crystal; space group; theory; B0 [GPa]; expt.
BeTe; P63mc; r2SCAN; 59; BeTe (F-43m): bulk modulus 66.8 GPa
In2Al2SnTe4; C2; r2SCAN+rVV10; 30; -
monoclinic Ge(SO4)2 (germanium(IV) sulfate); C2/c, no. 15; r2SCAN+rVV10; 20; -
tetragonal Gd2O2Te (gadolinium oxytelluride); I4/mmm, no. 139; r2SCAN; 82; -
monoclinic PtGe2S; P21/c, no. 14; r2SCAN; 107; -
orthorhombic VO (vanadium monoxide); Pmmn, no. 59; r2SCAN; 187; -
monoclinic InZnSbTe; Cc, no. 9; r2SCAN+rVV10; 47; -
CaRe6Si4; P-6m2; r2SCAN; 239; -